DFT results

Within HSE06 hybrid DFT, monoclinic N₂H₁₀P₂O₈ in No. 14 is found to have a theoretical bandgap energy of 7.84 eV.